Simulation summary

PBE+D3(BJ) predicts that S4SnV [P2/m, monoclinic] has a cell parameter a of 5.414 angstrom, a lattice constant b of 3.446 angstrom, a lattice parameter c of 6.267 angstrom, a ρ of 4.231 g/cm3, a mean nearest-neighbor separation of 2.411 angstrom and a β (conventional cell) of 90.69 degrees.